Within revTPSS, Na₃AsS₂Se₂ [No. 4] (remark: doubtful: it includes the strain energy of another functional's geometry) is found to have an E_form of -0.8 eV/atom.

SnF2 [Fm-3m] was studied in LDA, where its E_form equals -2.3 eV/atom. As measured, SnF2 (monoclinic, C2/c) has a formation enthalpy of -649 kJ/mol.

ordered AlP₀.₇₅Sb₀.₁₂₅As₀.₁₂₅ [No. 160] was studied in WC (remark: doubtful: it includes the strain energy of another functional's geometry), where its E_form equals -0.5 eV/atom.

Within PBE, Ti₄W₂NbMoSi₈ [No. 38] is found to have an E_form of -0.4 eV/atom.

Ca₃GaAl₂Sb [No. 44] was studied in r2SCAN+D3(BJ)-ATM (remark: doubtful: it includes the strain energy of another functional's geometry), where its E_form equals -0.6 eV/atom.

Within PBEsol, epsilon-Cu₃Sn [No. 59] is found to have an E_form of 0.0 eV/atom. In experiments on it, the formation enthalpy is -32.8 kJ/mol (orthorhombic Cu3Ti type).

AlRhTa₂O₈ [No. 44] was studied in MACE-MPA-0 (machine-learned potential), where its E_form equals -2.6 eV/atom.

L12 AuCu₃ [No. 221] was studied in revPBE, where its E_form equals 0.0 eV/atom. In experiments on it, the formation enthalpy is -26.8 kJ/mol (L12).